Relaxed structures from a DFT study of the reaction Al(CH3)3* → Al(CH3)2* + CH3* on Al/Sc-terminated Al3Sc(111) precovered with 7.7 Br per nm²

They can include metastable forms and reference structures, such as a clean host or a free molecule. Learned potentials proposed many of the starting structures, and made any amorphous part.

A slab (Al48Br9Sc16), relaxed in rev-vdW-DF2 with the first 32 atoms held:
73
Lattice="11.5808 0 0 -5.7904 10.0292 0 0 0 25" pbc="T T F"
Sc 0 0 6
Al 2.895 0 6
Sc 5.79 0 6
Al 8.686 0 6
Al -1.448 2.507 6
Al 1.448 2.507 6
Al 4.343 2.507 6
Al 7.238 2.507 6
Sc -2.895 5.015 6
Al 0 5.015 6
Sc 2.895 5.015 6
Al 5.79 5.015 6
Al -4.343 7.522 6
Al -1.448 7.522 6
Al 1.448 7.522 6
Al 4.343 7.522 6
Al 1.448 0.836 8.364
Al 4.343 0.836 8.364
Al 7.238 0.836 8.364
Al 10.133 0.836 8.364
Sc 0 3.343 8.364
Al 2.895 3.343 8.364
Sc 5.79 3.343 8.364
Al 8.686 3.343 8.364
Al -1.448 5.85 8.364
Al 1.448 5.85 8.364
Al 4.343 5.85 8.364
Al 7.238 5.85 8.364
Sc -2.895 8.358 8.364
Al 0 8.358 8.364
Sc 2.895 8.358 8.364
Al 5.79 8.358 8.364
Al 0.011 1.65 10.68
Sc 8.71 1.67 10.75
Al 4.311 4.181 10.675
Al 7.262 4.17 10.748
Sc -0.014 6.714 10.75
Al 2.893 6.667 10.742
Sc 5.768 6.665 10.748
Al -1.436 9.218 10.675
Al 1.424 9.208 10.736
Al 4.359 9.204 10.745
Al 5.784 1.665 10.754
Al -1.455 4.208 10.752
Al 1.454 4.178 10.757
Al -2.923 6.67 10.752
Al -4.351 9.203 10.753
Sc 2.891 1.673 10.867
Al -1.341 2.545 12.988
Al 7.225 2.493 13.04
Al 5.758 4.904 12.979
Al 0.005 5.02 13.036
Al 7.213 7.542 13.047
Al -1.543 7.607 12.978
Al 1.478 7.553 13.05
Al 1.346 2.559 13.139
Al 4.418 2.569 13.14
Al 4.303 7.544 13.057
Al -2.899 9.924 13.147
Al 2.887 9.993 13.063
Sc -0.004 0.011 13.188
Sc 5.776 0.004 13.185
Sc 2.89 5.014 13.193
Sc 8.676 5.018 13.235
Br 8.379 3.062 15.186
Br -1.054 5.727 15.182
Br 7.149 6.271 15.196
Br 9.876 0.018 15.287
Br 4.994 1.579 15.337
Br 1.93 3.551 15.337
Br 3.766 6.46 15.283
Br 0.797 8.549 15.279
Br -4.046 9.963 15.343
